Calculated properties

Al$_{3}$Li [Pm$\bar{3}$m], O$_{\mathrm{i}}$–V$_{\mathrm{Al}}$
functional: PBEsol + defect scattering theory
remark: not checked against measurements
Δρ$_{0}$/c in the dilute limit: 11.7 μΩ cm per at.%

Ni$_{2}$Al$_{3}$ [P$\bar{3}$m1], C at a vacancy of Ni near Ni on Al's site, one Al(2d) atom replaced
functional: r2SCAN + defect scattering theory
remark: not checked against measurements; another form has nearly the same energy
Tr(Δρ$_{0}$)/(3c) (c → 0): 29.9 μΩ cm per at.%
residual resistivity increase per at.% of defects along [100], dilute limit: 23.9 μΩ cm per at.%
c-axis residual resistivity per atomic percent in the dilute limit: 42.0 μΩ cm per at.%

titanium disilicide [Fddd], Cl on Si's site near Si on Ti's site, a < b < c
functional: RPBE + defect scattering theory
remark: not checked against measurements
Tr(Δρ$_{0}$)/(3c) (c → 0): 36.2 μΩ cm per at.%

Zr2Si [I4/mcm], interstitial N next to a vacancy of Zr
functional: RPBE + defect scattering theory
remark: not checked against measurements
Tr(Δρ$_{0}$)/(3c) (c → 0): 64.7 μΩ cm per at.%